## tetragonal BiAl₂Se₄ [P4/nnc, #126]
HSE06 results
computed band gap: 2.97 eV